Calculated properties

MgCdHg2Te4 [I-42m]
functional: r²SCAN
hole mass (harmonic mean over directions): 0.164 m_e

tetragonal TaPt [P4/nmm], biaxial ε∥ = -1.5%, (100) plane
functional: HSE
remark: without LO-TO splitting
top optical phonon: 192 cm⁻¹

triclinic InBi2AsTa4O16 [P1]
functional: WC
hole mass (harmonic mean over directions): 3.394 m_e

tetragonal Y2SbSe [P4/mmm]
functional: MS-B86bl
volume: 27.1 Å³ per atom

orthorhombic Al6PAs4Sb [Pmm2]
functional: PET-OMAD-S (machine-learned potential)
energy of formation: -0.38 eV per atom

monoclinic Cs2YSbTe4 [P2/m]
functional: GW (G0W0@r2SCAN)
theoretical smallest direct gap: 2.050 eV

Li2AgAuS2 [C2/m]
functional: DD-PBE0+SOC
theoretical band gap: 2.47 eV

CoRh2Pt [I-4m2]
functional: PBEsol+SOC
theoretical band gap: 0.00 eV

Pd2Au [I4/mmm]
functional: HSE
density of states within about 0.2 eV of the Fermi level: 0.682 states/eV per atom
mean Fermi velocity: 4.934 10⁵ m/s

AlB3PAs3 [Pm]
functional: N12-SX
theoretical band gap: 0.54 eV

rhombohedral GaSF [R3m]
functional: CHGNet 0.3.0+D3(BJ) (machine-learned potential)
lowest optical phonon at the zone centre (negative if imaginary): 107.2 cm⁻¹

orthorhombic HfGeO4 [Pmn21], constrained to the HfZrO4 lattice
functional: DSH
theoretical smallest direct gap: 3.446 eV